{"compound": "Co3MnSe4", "space_group": "I4/mmm", "method": "r2SCAN+rVV10", "magnetic moment [μB per atom]": 0.00}